DFT results

| Compound | Symmetry | Functional | Plasma frequency [eV] | Rms Fermi velocity [×10⁵ m/s] | Resistivity times mean free path [×10⁻¹⁶ Ω m²] | Lowest plasma frequency [eV] | Highest plasma frequency [eV] | Resistivity times mean free path along best axis [×10⁻¹⁶ Ω m²] |
|---|---|---|---|---|---|---|---|---|
| Ga6HfMg | P4/mmm | r2SCAN meta-GGA | 6.13 | 8.42 | 12.0 | 6.03 | 6.33 | 11.4 |
| PdMgEu | Pnma | r2SCAN meta-GGA | 3.52 | 4.39 | 19.3 | 2.98 | 3.91 | 15.6 |
| Mo5Ti | C2/m | r2SCAN meta-GGA | 6.02 | 6.26 | 9.32 | 5.87 | 6.27 | 8.77 |
| SnZnAu6 | C2/m | r2SCAN meta-GGA | 7.15 | 10.1 | 10.2 | 6.60 | 7.55 | 9.34 |
| ordered Hf0.5Zr0.5Bi2 | I422 | r²SCAN+rVV10 | 2.18 | 4.64 | 52.1 | 1.97 | 2.56 | 39.1 |
| CeSrI4 | C2/c | r²SCAN+U | 0.45 | 0.78 | 271 | 0.03 | 0.78 | 91.6 |
| Rh8Pt2Sn | C2/m | r2SCAN meta-GGA | 3.79 | 2.54 | 9.50 | 3.33 | 4.30 | 7.32 |
| Ag2CuPd8 | C2/m | r2SCAN meta-GGA | 4.41 | 3.51 | 11.7 | 4.10 | 4.68 | 9.59 |